{"formula": "Tl3O(OH)", "sg": "C2/m", "xc": "r2SCAN+rVV10 shifted to the HSE06 gap", "computed absorption edge offset above E_g [eV]": 0.28, "direct absorption onset at α = 10 μm⁻¹ [eV]": 2.12, "direct absorption coefficient at 589 nm [per μm]": 9.9, "η_max of an ideal 0.5 μm thick solar cell (direct transitions only) [%]": 24.4}
{"formula": "AlB12C2", "sg": "Cm", "xc": "r2SCAN shifted to the HSE06 gap", "computed absorption edge offset above E_g [eV]": 0.29, "direct absorption onset at α = 10 μm⁻¹ [eV]": 1.13, "direct absorption coefficient at 589 nm [per μm]": 23, "η_max of an ideal 0.5 μm thick solar cell (direct transitions only) [%]": 20.4}
{"formula": "RbAsS3", "sg": "P21", "xc": "r2SCAN+rVV10 shifted to the HSE06 gap", "computed absorption edge offset above E_g [eV]": 0.03, "direct absorption onset at α = 10 μm⁻¹ [eV]": 3.08, "direct absorption coefficient at 589 nm [per μm]": 0.00, "η_max of an ideal 0.5 μm thick solar cell (direct transitions only) [%]": 7.6}
{"formula": "UThNa2N4", "sg": "P2/m", "xc": "r2SCAN shifted to the HSE06 gap + spin-orbit coupling", "computed absorption edge offset above E_g [eV]": 0.33, "direct absorption onset at α = 10 μm⁻¹ [eV]": 3.02, "direct absorption coefficient at 589 nm [per μm]": 0.095, "η_max of an ideal 0.5 μm thick solar cell (direct transitions only) [%]": 14.6}